Relaxed structures from a DFT study of Cu on In's site at the In core of the 90° Shockley partial in InP (F-43m)

They can include metastable forms and reference structures, such as a clean host or a free molecule. Learned potentials proposed many of the starting structures, and made any amorphous part.

The defect in the dipole's cell (CuIn287P288, charge +1, net moment 1 μB), relaxed in r2SCAN:
576
Lattice="20.4103 -20.5032 0.021 22.9027 20.5032 -0.0398 0 0 16.707" pbc="T T T"
P 11.417 -10.682 0.019
P 21.132 -7.266 0.007
P 28.3 -7.256 0.007
In 8.971 -6.363 0.006
In 23.542 -6.405 0.004
In 30.7 -6.419 0.028
P 30.779 -3.853 0.014
P 37.703 -3.918 -0.002
P 8.901 -3.799 0.003
P 23.68 -3.842 0.002
In 18.895 -2.989 -0.004
In 26.087 -2.961 -0.006
P 36.892 2.936 -0.013
P 22.039 2.983 -0.009
P 14.937 3.144 -0.005
In 17.346 3.899 0.011
In 24.464 3.861 -0.012
P 17.425 6.443 0.015
P 24.587 6.417 -0.005
P 31.88 6.351 0.037
In 34.307 7.238 -0.01
In 12.656 7.295 -0.005
In 19.822 7.283 0.003
In 27.011 7.263 -0.001
P 12.652 9.829 0
P 19.841 9.835 0.007
P 27.054 9.826 -0.008
In 15.049 10.649 0.04
In 22.238 10.697 -0.008
In 29.475 10.683 0.002
P 22.195 13.257 -0.017
P 29.458 13.251 -0.02
In 17.4 14.038 -0.003
In 24.601 14.11 -0.025
In 31.862 3.773 0.111
P 15.012 13.195 0.093
In 14.564 0.64 0.184
In 33.185 -3.079 0.291
P 33.938 -0.608 0.901
P 36.014 -0.622 1.737
In 11.905 0.623 1.677
P 12.742 -3.747 1.942
In 12.669 -6.326 2.032
P 30.031 -0.493 2.01
In 25.343 0.444 1.994
In 40.898 0.45 2.011
P 11.415 3.092 2.042
In 6.779 3.903 2.024
In 9.066 7.303 2.038
In 23.245 17.517 2.037
P 22.909 20.068 1.99
P 17.653 -17.506 2.075
In 20.068 -16.652 2.073
P 19.929 -14.097 2.083
P 27.094 -14.057 2.063
In 15.036 -13.27 2.092
In 22.337 -13.248 2.078
P 15.035 -10.688 2.087
P 22.29 -10.689 2.086
P 29.449 -10.661 2.084
In 31.856 -9.875 2.1
In 10.212 -9.781 2.11
In 17.462 -9.824 2.092
In 24.69 -9.831 2.083
P 17.505 -7.252 2.097
P 24.717 -7.272 2.09
P 31.844 -7.34 2.1
P 10.23 -7.195 2.095
In 19.934 -6.406 2.094
In 27.113 -6.416 2.09
P 27.214 -3.858 2.082
P 5.25 -3.814 2.096
P 20.072 -3.841 2.097
In 36.518 -3.134 2.101
In 15.244 -2.961 2.07
In 22.502 -2.973 2.084
In 29.612 -3.035 2.097
In 7.673 -2.916 2.114
P 15.808 -0.445 2.135
P 22.889 -0.427 2.057
In 4.874 0.43 2.077
In 18.211 0.437 2.101
P 4.424 2.969 2.056
P 18.479 2.986 2.093
P 25.684 2.989 2.064
In 35.553 3.713 2.076
In 28.146 3.819 2.073
In 20.881 3.855 2.088
In 13.785 3.97 2.098
P 35.513 6.309 2.065
P 20.995 6.411 2.091
P 28.233 6.386 2.08
P 13.838 6.498 2.098
In 30.67 7.229 2.128
In 16.245 7.279 2.106
In 23.398 7.281 2.086
P 16.248 9.822 2.122
P 23.437 9.841 2.082
P 30.702 9.81 2.091
In 18.64 10.672 2.097
In 25.849 10.698 2.079
P 18.594 13.225 2.094
P 25.823 13.261 2.067
In 20.982 14.094 2.073
In 28.24 14.126 2.069
P 20.856 16.651 2.051
In 34.227 -6.525 2.228
P 7.348 -0.365 2.151
P 33.033 2.881 2.25
P 34.168 -3.988 2.414
In 32.341 0.416 2.647
P 12.353 -0.467 3.937
P 39.606 -0.429 4.036
In 28.801 0.427 4.042
In 37.115 0.429 3.984
In 11.624 -2.94 4.101
P 3.586 -0.446 4.11
P 26.405 -0.435 4.138
In 1.174 0.432 4.117
P 36.87 2.971 4.142
P 7.88 3.106 4.138
In 39.313 3.839 4.12
In 10.251 3.978 4.146
P 10.255 6.511 4.131
P 24.453 16.651 4.131
In 19.652 17.532 4.126
P 21.248 -17.523 4.167
In 23.646 -16.663 4.165
P 16.287 -14.103 4.175
P 23.517 -14.111 4.172
In 18.711 -13.247 4.172
In 25.907 -13.249 4.169
P 11.421 -10.694 4.188
P 18.677 -10.684 4.177
P 25.856 -10.699 4.176
In 28.246 -9.857 4.174
In 13.834 -9.782 4.172
In 21.094 -9.833 4.177
P 21.129 -7.271 4.18
P 28.244 -7.318 4.18
P 13.858 -7.197 4.156
In 30.655 -6.579 4.193
In 16.303 -6.371 4.188
In 23.538 -6.41 4.178
In 9.029 -6.264 4.185
P 30.635 -4.058 4.17
P 37.714 -3.893 4.201
P 16.414 -3.8 4.201
P 23.665 -3.848 4.175
P 9.061 -3.656 4.183
In 3.954 -2.992 4.167
In 18.88 -2.971 4.187
In 26.072 -2.985 4.168
P 19.288 -0.43 4.237
In 21.735 0.435 4.179
P 29.341 2.944 4.185
P 14.925 2.99 4.151
P 22.06 2.984 4.172
In 17.315 3.849 4.184
In 24.483 3.853 4.158
P 31.875 6.343 4.24
P 17.406 6.402 4.191
P 24.604 6.415 4.167
In 34.31 7.223 4.159
In 12.652 7.313 4.184
In 19.803 7.258 4.18
In 27.026 7.273 4.166
P 12.642 9.849 4.183
P 19.829 9.813 4.181
P 27.075 9.842 4.162
In 15.053 10.63 4.218
In 22.226 10.681 4.171
In 29.498 10.718 4.171
P 22.181 13.239 4.161
P 29.508 13.3 4.152
In 17.401 14.054 4.188
In 24.584 14.094 4.151
In 14.716 0.432 4.258
In 8.381 0.591 4.328
In 31.843 3.765 4.331
P 15.031 13.168 4.268
In 32.921 -3.115 4.492
P 32.239 -0.627 5.13
In 10.836 0.61 5.65
P 30.158 -0.626 5.951
P 36.138 -0.496 6.128
In 40.853 0.435 6.136
P 5.203 -3.86 6.248
In 29.573 -3.121 6.243
In 7.612 -2.945 6.242
P 6.996 -0.455 6.231
P 4.388 2.975 6.244
P 11.435 3.05 6.181
In 28.109 3.847 6.247
In 6.753 3.889 6.248
In 13.816 3.882 6.247
P 13.835 6.433 6.25
P 35.564 6.398 6.248
In 9.059 7.304 6.226
P 25.802 13.235 6.238
In 20.978 14.098 6.245
In 28.216 14.09 6.232
P 20.844 16.658 6.219
In 23.234 17.523 6.215
P 22.893 20.077 6.172
P 17.624 -17.517 6.255
In 20.045 -16.664 6.26
P 19.916 -14.106 6.266
P 27.087 -14.066 6.273
In 22.326 -13.257 6.267
In 15.079 -13.224 6.267
P 15.052 -10.654 6.263
P 22.281 -10.697 6.269
P 29.447 -10.658 6.265
In 31.851 -9.856 6.293
In 10.215 -9.789 6.275
In 17.478 -9.811 6.267
In 24.682 -9.84 6.269
P 24.703 -7.283 6.27
P 31.844 -7.319 6.303
P 10.23 -7.203 6.269
P 17.516 -7.246 6.27
In 19.943 -6.402 6.27
In 27.102 -6.446 6.272
In 12.666 -6.322 6.269
P 27.179 -3.892 6.267
P 20.077 -3.841 6.274
P 12.732 -3.737 6.282
In 22.505 -2.978 6.268
In 36.514 -3.043 6.274
In 15.227 -2.922 6.315
P 22.879 -0.432 6.284
In 4.635 0.419 6.255
In 18.08 0.435 6.339
In 25.303 0.456 6.257
P 18.469 2.976 6.274
P 25.662 2.998 6.261
In 20.876 3.841 6.262
In 35.65 3.838 6.273
P 20.991 6.4 6.265
P 28.221 6.406 6.263
In 16.23 7.261 6.281
In 23.396 7.265 6.255
In 30.656 7.252 6.304
P 16.242 9.808 6.304
P 23.43 9.824 6.256
P 30.697 9.825 6.266
In 18.637 10.657 6.269
In 25.842 10.675 6.25
P 18.598 13.208 6.267
In 34.238 -6.516 6.37
P 33.224 2.94 6.428
P 34.194 -3.973 6.485
P 15.619 -0.381 6.475
In 33.851 0.465 6.814
P 10.557 -0.452 7.982
In 29.101 0.435 8.194
In 37.38 0.402 8.165
P 8.855 -3.839 8.338
In 3.966 -2.991 8.341
In 26.086 -2.96 8.349
In 11.264 -2.913 8.265
P 26.606 -0.43 8.265
P 39.775 -0.448 8.273
In 1.147 0.425 8.345
In 8.176 0.378 8.302
P 36.893 2.934 8.342
P 7.947 2.955 8.291
P 29.378 2.974 8.313
P 14.981 3.093 8.349
In 39.31 3.849 8.319
In 10.28 3.926 8.26
P 10.252 6.466 8.299
In 34.308 7.237 8.341
In 12.65 7.279 8.327
P 12.647 9.816 8.342
P 27.046 9.815 8.345
In 22.234 10.692 8.344
P 22.184 13.25 8.335
P 29.438 13.229 8.328
In 24.588 14.099 8.325
P 24.459 16.657 8.304
In 19.651 17.498 8.318
P 21.249 -17.525 8.354
In 23.648 -16.665 8.363
P 16.289 -14.095 8.358
P 23.527 -14.107 8.359
In 18.711 -13.242 8.357
In 25.916 -13.227 8.366
P 11.418 -10.683 8.368
P 18.677 -10.679 8.358
P 25.881 -10.672 8.36
In 13.837 -9.795 8.359
In 21.092 -9.828 8.358
In 28.276 -9.814 8.357
P 21.131 -7.265 8.36
P 28.3 -7.259 8.361
P 13.875 -7.216 8.352
In 8.949 -6.394 8.355
In 16.317 -6.387 8.367
In 23.541 -6.404 8.359
In 30.699 -6.42 8.38
P 30.78 -3.854 8.365
P 37.702 -3.92 8.352
P 16.443 -3.825 8.383
P 23.679 -3.84 8.357
In 18.894 -2.986 8.373
P 3.581 -0.445 8.4
P 19.253 -0.441 8.418
In 21.684 0.435 8.367
P 22.037 2.98 8.361
In 17.355 3.901 8.363
In 24.461 3.857 8.35
P 17.431 6.443 8.366
P 24.584 6.412 8.352
P 31.88 6.35 8.389
In 19.824 7.282 8.354
In 27.007 7.255 8.354
P 19.838 9.833 8.36
In 15.043 10.644 8.39
In 29.468 10.666 8.356
P 15.009 13.191 8.445
In 17.398 14.036 8.351
In 31.862 3.772 8.463
In 33.186 -3.079 8.643
In 14.456 0.594 8.591
P 33.941 -0.609 9.252
In 11.933 0.636 9.816
P 36.016 -0.623 10.091
P 12.687 -3.666 10.342
P 11.421 3.103 10.349
P 17.649 -17.508 10.438
In 20.063 -16.652 10.444
P 19.926 -14.098 10.444
P 27.115 -14.112 10.436
In 15.034 -13.273 10.447
In 22.333 -13.247 10.445
P 15.035 -10.692 10.445
P 22.29 -10.689 10.443
P 29.451 -10.679 10.438
In 31.856 -9.882 10.445
In 17.463 -9.829 10.448
In 24.69 -9.83 10.447
P 24.718 -7.273 10.445
P 31.843 -7.346 10.45
P 10.227 -7.203 10.441
In 27.115 -6.419 10.444
In 12.648 -6.266 10.407
P 27.217 -3.86 10.434
P 5.214 -3.84 10.437
In 22.505 -2.977 10.443
In 29.615 -3.036 10.449
In 15.213 -2.924 10.448
P 30.035 -0.495 10.36
P 22.901 -0.432 10.427
In 25.35 0.442 10.353
In 40.885 0.448 10.389
P 4.451 2.967 10.421
P 25.685 2.987 10.424
In 35.551 3.713 10.429
In 6.838 3.834 10.396
In 28.146 3.817 10.428
In 13.774 3.996 10.381
P 35.511 6.309 10.418
P 20.984 6.401 10.446
P 28.232 6.383 10.436
P 13.837 6.519 10.436
In 9.077 7.282 10.396
In 23.388 7.271 10.441
P 23.427 9.831 10.436
P 30.701 9.805 10.445
In 18.641 10.674 10.45
In 25.838 10.685 10.431
P 18.593 13.225 10.449
P 25.806 13.247 10.417
In 20.98 14.092 10.428
In 28.222 14.102 10.417
P 20.853 16.648 10.408
In 23.242 17.512 10.397
P 22.891 20.063 10.4
In 10.214 -9.787 10.459
P 17.51 -7.26 10.458
In 19.937 -6.411 10.452
P 20.079 -3.849 10.462
In 36.519 -3.136 10.456
In 7.636 -2.974 10.453
P 7.309 -0.422 10.543
In 4.835 0.423 10.469
In 18.103 0.425 10.531
P 18.454 2.972 10.461
In 20.858 3.844 10.451
In 30.67 7.225 10.482
In 16.246 7.286 10.45
P 16.249 9.828 10.473
In 34.226 -6.528 10.58
P 15.67 -0.406 10.622
P 33.033 2.881 10.602
P 34.167 -3.99 10.766
In 32.345 0.415 10.998
P 11.483 -0.243 12.303
In 37.105 0.428 12.342
P 39.591 -0.432 12.404
In 28.811 0.426 12.394
P 21.274 -17.521 12.526
In 23.677 -16.668 12.528
P 16.284 -14.107 12.529
P 23.529 -14.115 12.53
In 18.706 -13.25 12.529
In 25.926 -13.267 12.526
P 11.418 -10.693 12.543
P 18.678 -10.69 12.531
P 25.864 -10.713 12.53
In 28.253 -9.866 12.527
In 13.828 -9.774 12.521
In 21.093 -9.837 12.531
P 21.135 -7.277 12.534
P 28.246 -7.325 12.533
P 13.852 -7.187 12.502
In 30.658 -6.584 12.545
In 16.301 -6.373 12.54
In 23.541 -6.41 12.531
In 9.004 -6.323 12.532
P 30.636 -4.062 12.523
P 23.674 -3.852 12.528
P 8.991 -3.74 12.521
In 3.965 -3.003 12.527
In 18.871 -2.982 12.544
In 26.079 -2.987 12.521
In 11.452 -2.816 12.455
P 3.631 -0.453 12.529
P 26.42 -0.439 12.49
In 1.206 0.434 12.504
In 21.729 0.431 12.539
In 8.692 0.518 12.532
P 29.345 2.944 12.539
P 8.04 3.007 12.488
P 14.836 3.046 12.498
P 22.049 2.979 12.53
P 36.864 2.97 12.498
In 17.264 3.838 12.531
In 24.475 3.848 12.515
In 39.307 3.836 12.478
In 10.383 3.963 12.514
P 17.388 6.396 12.541
P 24.595 6.409 12.522
P 10.277 6.497 12.489
In 34.309 7.224 12.513
In 12.66 7.331 12.529
In 19.789 7.251 12.531
In 27.018 7.265 12.52
P 19.825 9.808 12.534
P 27.063 9.831 12.516
P 12.645 9.863 12.533
In 22.222 10.678 12.525
In 29.486 10.698 12.524
P 22.182 13.237 12.516
P 29.483 13.274 12.503
In 17.402 14.056 12.543
In 24.586 14.092 12.507
P 24.46 16.649 12.488
In 19.652 17.531 12.484
P 37.714 -3.893 12.557
P 16.404 -3.808 12.552
P 19.284 -0.443 12.602
In 14.301 0.539 12.613
P 31.875 6.343 12.595
In 15.057 10.635 12.57
P 15.032 13.172 12.622
In 31.845 3.765 12.685
In 32.922 -3.117 12.845
P 32.241 -0.629 13.482
P 30.161 -0.628 14.305
Cu 11.378 0.719 14.339
P 36.129 -0.497 14.484
P 7.348 -0.408 14.548
In 40.855 0.437 14.492
P 22.896 20.075 14.531
P 17.63 -17.515 14.607
In 20.053 -16.664 14.61
P 19.917 -14.107 14.618
P 27.125 -14.107 14.609
In 22.326 -13.257 14.616
In 15.076 -13.226 14.617
P 15.051 -10.658 14.605
P 22.283 -10.698 14.621
P 29.455 -10.664 14.62
In 10.214 -9.79 14.633
In 17.478 -9.818 14.617
In 24.682 -9.838 14.613
P 17.521 -7.257 14.614
P 24.705 -7.283 14.621
P 10.226 -7.205 14.623
In 19.946 -6.411 14.62
In 27.105 -6.447 14.623
In 12.65 -6.292 14.596
P 20.086 -3.854 14.618
P 27.182 -3.893 14.621
P 5.234 -3.835 14.611
P 12.679 -3.703 14.573
In 29.576 -3.122 14.596
In 7.657 -2.962 14.6
In 22.511 -2.984 14.618
In 36.512 -3.044 14.628
In 15.174 -2.934 14.639
P 22.904 -0.441 14.621
In 4.878 0.427 14.569
In 17.998 0.436 14.636
In 25.32 0.456 14.604
P 4.469 2.969 14.584
P 11.442 2.957 14.563
P 18.43 2.972 14.618
P 25.666 2.998 14.611
In 6.855 3.837 14.587
In 20.851 3.837 14.61
In 28.112 3.848 14.6
In 35.646 3.839 14.628
In 13.74 3.946 14.6
P 20.981 6.398 14.617
P 28.221 6.407 14.616
P 35.56 6.398 14.603
P 13.832 6.481 14.612
In 9.085 7.297 14.584
In 16.235 7.273 14.634
In 23.389 7.265 14.609
P 23.431 9.827 14.611
P 30.696 9.825 14.62
In 18.641 10.662 14.623
In 25.844 10.683 14.605
P 18.603 13.212 14.621
P 25.815 13.247 14.594
In 20.984 14.101 14.601
In 28.233 14.105 14.591
P 20.853 16.66 14.575
In 23.245 17.524 14.573
In 31.856 -9.856 14.65
P 31.845 -7.319 14.659
In 34.238 -6.516 14.725
P 15.474 -0.368 14.714
In 30.656 7.253 14.66
P 16.247 9.818 14.658
P 34.192 -3.973 14.841
P 33.221 2.94 14.783
In 33.846 0.465 15.171
P 10.891 -0.353 16.299
In 29.104 0.435 16.548
In 37.374 0.404 16.515
In 11.317 -2.869 16.624
P 26.609 -0.431 16.62
P 39.767 -0.449 16.619
In 10.339 3.934 16.604
P 21.271 -17.524 16.69
In 23.673 -16.67 16.687
P 16.288 -14.093 16.709
P 23.536 -14.11 16.697
In 18.71 -13.241 16.708
In 25.921 -13.223 16.678
P 18.676 -10.679 16.71
P 25.883 -10.669 16.698
In 13.839 -9.8 16.698
In 21.092 -9.828 16.709
In 28.278 -9.809 16.705
P 13.877 -7.225 16.665
In 16.317 -6.392 16.7
P 16.442 -3.828 16.688
In 3.995 -2.977 16.704
P 3.686 -0.423 16.673
P 19.265 -0.444 16.679
In 1.22 0.429 16.657
In 8.446 0.447 16.693
In 21.696 0.437 16.679
P 7.993 2.987 16.688
P 29.379 2.974 16.666
In 39.31 3.851 16.669
P 10.267 6.473 16.671
P 24.483 16.671 16.661
In 19.652 17.499 16.669
